## InGa₅NP₄As [R3]
r2SCAN+D3(BJ)-ATM results
conduction-band effective mass: 0.10 mₑ

## Cs4RbCuSb2 [R-3m]
PBEsol results
conduction-band effective mass: 0.20 mₑ

## CsSnBiI₅Br [Cc]
r2SCAN results
conduction-band effective mass: 0.50 mₑ

## HfCrRuAl [F4̄3m]
mBEEF results
remark: doubtful
conduction-band effective mass: 0.47 mₑ

## Al₂SeS₂ [Cc]
HLE16 results
conduction-band effective mass: 0.42 mₑ

## AcLaS₄ [Cm]
r2SCAN results
conduction-band effective mass: 0.62 mₑ

## SrSn2Te3 [Immm]
r2SCAN results
conduction-band effective mass: 0.13 mₑ

## Ta₂Cr₂O₁₁ [R3̄m], sheet, 1L nanosheet
LDA+U results
conduction-band effective mass: 0.68 mₑ

## Na₂Sc₂Ti₃SnO₁₂ [R3]
r2SCAN results
conduction-band effective mass: 2.25 mₑ

## InGa₂AlO₆ [R3̄]
HSE06 results
conduction-band effective mass: 0.29 mₑ

## YGaI₄ [C2/m]
LDA results
remark: doubtful
conduction-band effective mass: 0.83 mₑ

## MgCdZn₃Te₅ [Cm]
r2SCAN results
conduction-band effective mass: 0.13 mₑ

## BaPbZr₂O₆ [Imm2]
r2SCAN results
conduction-band effective mass: 0.61 mₑ

## Ga2Al3PSb4 [C2]
LAK results
conduction-band effective mass: 0.20 mₑ

## Li₄HfTi₃Rh₄Pb₄ [P4̄3m]
LAK results
conduction-band effective mass: 4.49 mₑ

## SnPt₂O₆ [C2/m], sheet, 2-layer stack
rVV10 results
remark: doubtful
conduction-band effective mass: 1.11 mₑ

## MoSSe [Pnnm], sheet, 1L nanosheet
r2SCAN+D3(BJ) results
conduction-band effective mass: 0.46 mₑ

## SiO₂ [P2₁2₁2₁]
r2SCAN results
conduction-band effective mass: 0.54 mₑ
lab value: SiO2 (amorphous): electron mass = 0.5 m_e (film, tunnelling effective mass, thermally grown thin oxide, Fowler-Nordheim tunnelling)

## SrMg₂P₂O₈ [P3̄]
HSE12s results
conduction-band effective mass: 0.51 mₑ

## RaGaAs [P3m1]
HSE06 results
conduction-band effective mass: 0.33 mₑ

## GaSc₂N₃ [Imm2]
SOGGA11 results
conduction-band effective mass: 0.78 mₑ

## BaSb₂AlGaO₇ [R3]
r2SCAN results
conduction-band effective mass: 0.90 mₑ

## MgS₂C₂O₆F₆ [R3̄], sheet, 2-layer stack
vdW-DF2 results
conduction-band effective mass: 0.71 mₑ

## Sb₂Se₃ [P2₁/c]
rVV10 results
conduction-band effective mass: 0.24 mₑ
lab value: Sb2Se3 (Pnma): electron mass = 2.2 m_e